* substitutional Ni at the Mo site 2.4 Å below the Si-terminated (10-11) surface of hexagonal MoSi2: rev-vdW-DF2 (remark: this method missed its lab check on pure metals) E_sub (Ni replacing Mo, vs. solid Mo and FM solid Ni) 0.90 eV, ΔE_seg (this site minus the equivalent site at 4.6 Å depth) -0.72 eV
* Rh substituting for one Pd atom at a depth of 4.5 Å in Pd(111): rev-vdW-DF2 (remark: this method missed its lab check on pure metals) E_sub (Rh replacing Pd, solid Rh and Pd as references) 0.27 eV
* I_Si defect 5.0 Å beneath the Si/Ti-terminated (210) surface of TiSi, setting with a > c > b: r2SCAN+rVV10 on rescaled rev-vdW-DF2 geometries (remark: the same calculation in rev-vdW-DF2 missed its lab check on pure metals) substitution energy of I for Si (I referenced to gas-phase HI minus ½ H2, Si to solid Si) 4.08 eV
* Ti substituting for one Ru atom at a depth of 4.4 Å in Ru(10-11): r2SCAN+rVV10 on rescaled rev-vdW-DF2 geometries (remark: the same calculation in rev-vdW-DF2 missed its lab check on pure metals) E_sub (Ti replacing Ru, solid Ti and Ru as references) -1.16 eV
* single Ta-for-Ti substitution 1.3 Å deep in the Si-terminated C49-TiSi2(021) slab, setting with a < c < b: r2SCAN+rVV10 on rescaled rev-vdW-DF2 geometries (remark: the same calculation in rev-vdW-DF2 missed its lab check on pure metals; the real surface would probably be partly covered by its own adatoms) E_sub (Ta replacing Ti, solid Ta and Ti as references) 0.50 eV, ΔE_seg (this site minus the equivalent site at 4.5 Å depth) -0.08 eV
* Sc-terminated ScSi(010) with one Sc atom in the surface plane replaced by Ga, lattice constants c < a < b: r2SCAN+rVV10 on rescaled rev-vdW-DF2 geometries (remark: the same calculation in rev-vdW-DF2 missed its lab check on pure metals; run without spin, though it may be magnetic) energy change on replacing one scandium atom with gallium drawn from gaseous GaH3 less 3/2 H2, the removed atom going to solid scandium 0.63 eV
* single Mo_Si defect in the first atomic layer of Ti5Si3(0001) (Si/Ti termination): rev-vdW-DF2 (remark: this method missed its lab check on pure metals) E_sub (Mo replacing Si, solid Mo and Si as references) 2.40 eV, ΔE_seg (this site minus the equivalent site at 5.1 Å depth) -0.48 eV
* Pd_Ni defect 3.3 Å beneath the Ni/Si-terminated (010) surface of NiSi, lattice parameters b < a < c: r2SCAN+rVV10 on rescaled rev-vdW-DF2 geometries (remark: the same calculation in rev-vdW-DF2 missed its lab check on pure metals) Pd_Ni defect formation energy (μ_Pd from solid Pd, μ_Ni from ferromagnetic bulk Ni) 0.24 eV, ΔE_seg (this site minus the equivalent site at 5.0 Å depth) -0.01 eV
* Al-terminated NiAl(100) with one Ni atom 1.4 Å below the surface replaced by Pd: BEEF-vdW on rescaled rev-vdW-DF2 geometries (remark: the same calculation in rev-vdW-DF2 missed its lab check on pure metals; the clean slab may be magnetic) Pd_Ni defect formation energy (μ_Pd from solid Pd, μ_Ni from ferromagnetic bulk Ni) -0.14 eV